First-principles data

When tetragonal Ca2 N1 Sb1 Sr1 (P4/mmm, #123) is calculated with r²SCAN, the average volume per atom is 25 Å³/atom.

When rhombohedral Ge2 S3 Se1 Sn2 (R3m, #160) is calculated with HSE06, the average volume per atom is 24 Å³/atom.

We ran r²SCAN on rhombohedral La1 Sc1 Se2 (R3m, #160) and found that its average volume per atom is 24 Å³/atom.

We ran LDA on tetragonal Al2 Sr1 Te4 (P4/nbm, #125) (under biaxial strain of -3% in the (110) plane) and found that its theoretical minimum direct band gap is 0.972 eV.

When Ba2SrPbPt2O6 (Cm) is calculated with SevenNet-l3i5 (machine-learned potential), the average volume per atom is 17 Å³/atom.

We ran r2SCAN+rVV10 on orthorhombic Ni3 Rh2 (Immm, #71) (under biaxial strain of -1.5% in the (100) plane) and found that its net spin moment is 0.9 μ_B/atom.

When cubic Cl6 Na1 Rb2 Sc1 (Fm-3m, #225) is calculated with G0W0+BSE, the median energy of optical transitions is 11.26 eV.

When rhombohedral Al1 Fe4 Ge2 V1 (R-3m, #166) is calculated with LDA (remark: doubtful: it includes the strain energy of another functional's geometry), the formation enthalpy is -0.4 eV/atom.

We ran TPSS on orthorhombic Ir1 V5 (Cmmm, #65) (remark: doubtful: it includes the strain energy of another functional's geometry) and found that its formation enthalpy is -0.4 eV/atom.

When tetragonal Co1 Ge1 Ir1 Ti1 (I-4m2, #119) is calculated with PBEsol (remark: without LO-TO splitting), the highest Γ-point phonon frequency is 294 1/cm.

When TiO2 (C2/m) is calculated with r²SCAN (remark: doubtful: two programs disagree under PBEsol), the highest Gamma-point phonon wavenumber of the calculated cell is 804.8 1/cm.

We ran rVV10 on monoclinic Pt3 S5 Te1 (Cm, #8) ([010] axis strained uniaxially by -3%) and found that its average volume per atom is 21 Å³/atom.